First-principles data

a (010)-oriented TiSi surface (Cmmm, No. 65) (film thickness 4.1 Å) was studied in WC, where its DOS near E_F (about ±0.2 eV) equals 0.576 states/eV per atom.
Within optB88-vdW, TiVO4 (Pc, No. 7) is found to have a DOS near E_F (about ±0.4 eV) of 0.357 states/eV per atom, a spin polarization near the Fermi level of 88.13 % and a largest atomic spin magnetic moment of 0.899 μB.
a (010)-oriented SnGeN2 surface (Ima2, No. 46) (film thickness 11.5 Å) was studied in PBEsol, where its mean nearest-neighbor separation equals 1.930 angstrom, its slab thickness d between the centres of the outermost atoms equals 9.733 angstrom and its minimum interatomic distance equals 1.755 angstrom.
Within PBE, a (001)-oriented GeSiO4 surface (P2_1/c, No. 14) (film thickness 7.1 Å) is found to have a surface energy per unit area of 1.36 J m⁻².